Simulation summary

Crystal	Case	Theory	Remark	Result
slab model of the tetragonal HfO<sub>2</sub> (100) surface (P42/nmc, free-standing, 8 cation layers)	Miller indices referred to a 3.6 × 3.6 × 5.2 Å cell, NH substituted for O, 3 per 37 Å² surface cell on each side	r2SCAN+rVV10	not checked against measurements; it may have no barrier to the lower form; sensitive to the arrangement of H; only metastable; the k-mesh can miss a band edge	electron affinity measured from the bulk E<sub>C</sub> to the mean of the two surface vacuum levels 0.27 eV
unsupported (100) nanosheet comprising 8 cationic layers of orthorhombic Pca21-Hf<sub>0.5</sub>Zr<sub>0.5</sub>O<sub>2</sub>	polar along c, Hf and Zr ordered in alternate layers, after adsorption of 2 H<sub>2</sub>O on each face of the 26 Å² cell	HSE06 on r2SCAN+rVV10 geometries	not checked against measurements; sensitive to the arrangement of H; the k-mesh can miss a band edge	EA (bulk band edge, positive polar face) 1.14 eV; bulk-referenced electron affinity (negative polarization face) 1.58 eV
slab model of the antipolar orthorhombic Pbca ZrO<sub>2</sub> (011) surface (free-standing, 8 cation layers)	Miller indices referred to a 10.1 × 5.3 × 5.1 Å cell, clean surface	r2SCAN+rVV10	not checked against measurements; the k-mesh can miss a band edge	electron affinity measured from the bulk E<sub>C</sub> to the mean of the two surface vacuum levels 2.54 eV
a free-standing (010) film of 7 cation layers cut from brookite (Pbca) TiO2	indexed on a 9.2 × 5.4 × 5.1 Å cell, bare	one-shot HSE06 on r2SCAN+rVV10 orbitals and geometries	not checked against measurements; one-shot gaps come out too wide in this compound; the k-mesh can miss a band edge	electron affinity measured from the bulk E<sub>C</sub> to the mean of the two surface vacuum levels 3.91 eV